First-principles data

| formula | system | theory | remark | out-of-plane polarization in the film's middle as a share of the bulk's [%] |
|---|---|---|---|---|
| short-circuited metal-insulator-metal stack (metal: Mo(110), insulator: wurtzite Al0.67Sc0.33N(0001)) | 8 cation planes thick, ordered alloy with zigzag chains of the rarer cation, bcc Mo strained to fit the film, single domain, with In in place of all the outermost cations at its top interface, polarized toward the top interface | r²SCAN+rVV10 | not checked against measurements; an interface reacted | 100 |